Computed values

C22H19CuN3O5S (P1) | r²SCAN+rVV10 | energy above the ground-state hull: 224 meV atom⁻¹ | cohesive energy per atom: 5.09 eV per atom | theoretical density: 1.72 g/cm³
rubidium lanthanum scandium sulfide (Rb2LaScS4) (P2/m, #10) | r²SCAN+rVV10 | energy above the ground-state hull: 43 meV atom⁻¹ | cohesive energy per atom: 4.87 eV per atom | theoretical density: 3.68 g/cm³